Computed values

HSE06 predicts that V₂Sr₃O₈ in C2, No. 5 has a computed direct band gap of 5.434 eV. When V2Sr3O8 (rhombohedral, R-3m) is measured, the optical gap is 3.85 eV (fundamental absorption boundary, optical absorption).
HSE03 predicts that NaVN2 in Fd-3m has a computed direct band gap of 1.132 eV.
evGW0@r2SCAN predicts that TaNa₃F₈ in C2/c, No. 15 (-2% (100) biaxial strain) has a computed direct band gap of 10.11 eV.
DD-RSH-CAM gives Sr₂SeI₂ in R3̄m, No. 166 a computed direct band gap of 5.402 eV.
HSE06 predicts that Pb₃Sb₂O₈ in C2/m, No. 12 (+1.5% (001) biaxial strain) has a computed direct band gap of 3.322 eV.
HSE06 gives PbGe₃Si₁₄C₂ in Pm, No. 6 a computed direct band gap of 0.341 eV.
M11 predicts that Ag2CdSnTe4 in I-42m (-2% uniaxial strain along [001]) has a computed direct band gap of 4.499 eV and a median of the energy distribution of optical transitions of 8.494 eV.
HSE06 predicts that Y₂AsPO₆ in R3m, No. 160 has a computed direct band gap of 4.893 eV.
HSE06+D3 predicts that C₆H₆N₂O₂ in Pna2₁, No. 33 (4 GPa) has a computed direct band gap of 3.833 eV.
r2SCAN predicts that rock-salt CaO in Fm-3m (-1.2% uniaxial strain along [110]) has a computed direct band gap of 4.537 eV. In experiments on unstrained CaO (NaCl structure, Fm-3m), the smallest direct gap is 6.88 eV (2 K, at X).
RS-DDH gives ScCaRaPO₆ in F4̄3m, No. 216 (in the RaCaScSbO₆ lattice) a computed direct band gap of 4.840 eV.
mBJ predicts that NiLa₄O₈ in Cmmm, No. 65 has a computed direct band gap of 1.694 eV.